Computed values

Mo₄Mn₅CrFe₂ (No. 12); PET-OMat-S (machine-learned potential) (remark: doubtful: the cell and its end members may not have kept one structure); alloy formation enthalpy from the R-3m parent compounds Mo₂Cr₃Fe and Mo₂Mn₃Fe -6.659 meV per atom